Simulation summary

Q: What does DD-PBE0 on HSE06 geometries give for the point defect Ptᵢ in zincblende GaAs (charge +1, spin 1/2, about C1 symmetry, nucleus: As with 4 Ga at 2.45 to 2.46 Å, 3.77 Å from the atom with the most spin)?
A: The spin-up minus spin-down electron count in the atom's Voronoi cell is 0.017 electrons.

Q: What does rev-vdW-DF2//r²SCAN+rVV10 give for the reaction Si2Cl6 → SiCl3* + SiCl3* (dissociative adsorption; SiCl3 = trichlorosilyl) on clean (101̄0) surface of AlN (0.93 nm² slab cell) (remark: not checked against measurements)?
A: The energy of the product relative to the separated reactants is -3.05 eV.

Task: estimate the HSE06-D3(BJ)//r²SCAN+rVV10 result for the reaction O-AlMe(OiPr)* + NH2 → O-AlMe(OCMe2)* + NH3 (hydrogen abstraction by a radical; following O-H* + AlMe2(OiPr) → O-AlMe(OiPr)* + CH4; the grafted Al is bonded to one O and one OH of the surface) on SiO₂(101) (α-cristobalite, 4.9 single silanols/nm²) (periodic cell with a 1.63 nm² cross section) (remark: not checked against measurements; other bonds change too).
Answer: ΔE from infinitely separated reactants to infinitely separated products -0.59 eV, energy of reaction with all products still adsorbed, relative to the isolated reactants -1.68 eV and energy required to desorb the gaseous product 1.08 eV

Task: estimate the r²SCAN molecular dynamics result for one impact of a neutral 25 eV Ne atom on H/Si(100)-(2×1) (two H per dimer, one on each atom) (normal incidence, b = 1.92 Å and 0.14 Å to Si atoms at 1.2 Å and 2.5 Å below the top respectively, Ts = 0 K) (remark: not checked against measurements; the slab is thin for this impact; one trajectory, not a mean).
Answer: final translational energy E_f of scattered Ne 1.57 eV, percentage of initial kinetic energy retained by the reflected neon 6.3 %, angle of emergence of the backscattered Ne from the normal 35 degrees and lab-frame scattering angle of reflected Ne w.r.t. its incident direction 145 degrees

Task: estimate the rev-vdW-DF2 result for an ordered monolayer of the phosphonic acid C11H26NO3P (R-PO(OH)2 → RPO3H* + H*, R = 11-aminoundecyl, H* on a surface anion) on unpassivated (101̄0) face of wurtzite ZnO (packing density 2.98 molecules/nm², 1 per supercell).
Answer: number of gauche dihedrals in the tail chains 0 per cell, mean number of surface anchoring bonds 2 per molecule and average O(molecule)–Zn(surface) bond distance 1.96 Å

Task: estimate the r²SCAN+rVV10 result for a free-standing (211) slab of antipolar orthorhombic (Pbca) ZrO₂ with 5 cation layers (HF adsorbed on both surfaces at 3 per 91 Å² each, indexed to lattice parameters 10.1, 5.3 and 5.1 Å) (remark: not checked against measurements).
Answer: diagonal component of the surface stress tensor along the 7.32 Å cell edge (tension positive) 2.89 N/m, surface stress perpendicular to the 7.32 Å cell edge (tensile positive) 2.69 N/m and shear surface stress along the 7.32 Å cell edge (absolute value) 0.55 N/m

Task: estimate the r2SCAN result for the Si(B)-C(B) complex in c-BN (charge state 0) (remark: such values missed their lab check, which had only other elements).
Answer: ΔEB(B 1s) relative to the perfect crystal (initial state, mean of 2 atoms 2.1 Å from the defect centre) 0.32 eV, ΔEB(B 1s) relative to the perfect crystal (initial state, mean of 2 atoms 2.8 Å from the defect centre) 0.28 eV, ΔEB(B 1s) relative to the perfect crystal (initial state, mean of 2 atoms 3.0 Å from the defect centre) 0.22 eV, ΔEB(B 1s) relative to the perfect crystal (initial state, mean of 2 atoms 3.7 Å from the defect centre) -0.64 eV and B 1s XPS binding energy shift from the pristine host (initial-state approximation, one atom 4.0 Å away from the defect center) -0.67 eV

Q: What does harmonic transition-state theory on optB88-vdW//rev-vdW-DF2 give for fluorine-assisted activation HI* + F* → HF* + I* on Ru(0001) precovered with 11.8 F per nm² (simulation cell of 1.02 nm² in the surface plane) (remark: the same calculation in rev-vdW-DF2 missed its lab check on clean surfaces' barriers; the barrier may be far too high, as the top wasn't joined to the reactant; a lower path, on which other bonds change too, may exist; no saddle, as the path falls straight to the products)?
A: The log10 of the forward reaction rate per site in s⁻¹ at unit coverages and 200 °C is 8.6, the log10 of the forward reaction rate per site in s⁻¹ at unit coverages and 300 °C is 9.2 and the log10 of the forward reaction rate per site in s⁻¹ at unit coverages and 400 °C is 9.7.

Q: What does ωB97X-D3(BJ) give for the product complex of the gas-phase ligand exchange TiI4 + Ga(CH3)3 → Ti(CH3)I3 + Ga(CH3)2I (singlet)?
A: The relative entropy at 298 K and 1 bar (vs. separated reactants) is -156.1 J/(mol K), the r_I–Ga (extra reactant–reactant bond) is 2.66 Å, the MBO of the extra I–Ga bond between the two reactants is 0.54 and the net Hirshfeld charge on the first reactant moiety is -0.04 e.

Q: What does ωB97M-V/SMD//B3LYP-D4 give for the first intermediate on the reaction path for Mo–O cleavage by HF₂⁻(aq) in MoO₃ modeled as the MoO₂(OH)-OMoO₂OH cluster (1 further explicit water, etchant at 1 mol/L, a path on which the metal first binds the new group; at this point: with the bond whole and a new group other than water on the metal)?
A: The Wiberg bond order between the central Mo and the leaving O is 0.73, the IAO atomic charge at the Mo centre is 1.92 e, the IAO charge q(O) of the leaving atom is -0.81 e and the WBI(Mo–F, new bond) is 0.56.

Task: estimate the LAK on r²SCAN geometries result for an H atom (neighbours Zn at 1.60 Å (which has 3 O), Ga at 1.77 Å (4 O); nearest O at 2.37 and 2.58 Å) at interstitial H (charge -1; as H on metal; nearest metals Zn at 1.6 Å, Ga at 1.8 Å, In at 2.8 Å, In at 3.1 Å and In at 3.3 Å) in amorphous In-Ga-Zn oxide (In:Ga:Zn = 2:1:2) (remark: such values missed their lab check, which had only other elements; a learned potential made the glass; usually not the lowest form at this charge).
Answer: ²H quadrupolar coupling constant (C_Q) 0.066 MHz and electric field gradient asymmetry parameter 0.41

Q: What does LDA on PBEsol geometries give for a random distribution of Cu on the Rh sublattice of Rh (Fm3̄m) (N_defects/N_sites = 2.9/100)?
A: The N(EF) is 1.2 states/(eV atom).

Q: What does r²SCAN+rVV10 give for ferroelectric orthorhombic (Pca2_1) Hf₀.₅Zr₀.₅O₂(001) sandwiched between short-circuited Si-terminated CoSi₂(001) electrodes (8 cation planes thick, ordered alloy, fluorite-type CoSi2 strained to fit the film, abrupt single-domain model, polarization counted from cubic fluorite, with 1/2 O removed for each outermost cation at its top interface, polarized toward the top interface, planes counted from the interface that the polarization points away from) (remark: not checked against measurements; the electrode is strained by up to 5.1%)?
A: The N(EF) in cation plane 1 is 0.054 per eV per cation, the N(EF) in cation plane 2 is 0.0058 per eV per cation, the N(EF) in cation plane 3 is 0.00023 per eV per cation, the N(EF) in cation plane 4 is 2e-05 per eV per cation, the N(EF) in cation plane 5 is 9e-05 per eV per cation and the N(EF) in cation plane 6 is 0.0012 per eV per cation.

Q: What does PBEsol on r²SCAN geometries give for Nb migration by the vacancy mechanism in CuAl2 (I4/mcm) (on Al's site, paired with a vacancy of Al) (remark: not checked against measurements; activation energies built on it missed their lab check)?
A: The migration barrier within the (110) plane is 1.62 eV, the upper limit on the migration energy for diffusion in all three dimensions is 3.14 eV and the highest saddle-point energy for solute jumps, relative to the most stable solute–vacancy pair is 1.55 eV.

Task: estimate the ωB97M-V//ωB97X-D3(BJ) result for the gas-phase dissociation Hf(SiCl3)(NMe2)3⁺ (rearranged) → Hf(NMe2)3⁺ + SiCl3 (remark: not checked against measurements).
Answer: ΔE_diss(0 K) 1.49 eV

Task: estimate the DD-PBE0 on HSE06 geometries result for Si on Hf's site next to Zr on Hf's site in HfO2 (Pca21) (charge +1, spin 1/2, about C1 symmetry, nucleus: Si with 6 O at 1.78 to 1.87 Å, part of the defect, 1.78 Å from the atom with the most spin) (remark: the electron may be partly the host's own).
Answer: spin-up minus spin-down electron count in the atom's Voronoi cell -0.013 electrons